Calculated properties

According to PBEsol, the (010) surface of MgNi2As [Cmcm] (14.4 Å film) has a density of states N(E) averaged over approximately EF ± 0.2 eV of 0.401 states/eV per atom. According to HSE06, orthorhombic La3Ir3Ga2(110) surface [No. 63] (slab thickness = 7.8 Å) has a density of states N(E) averaged over approximately EF ± 0.2 eV of 0.483 states/eV per atom.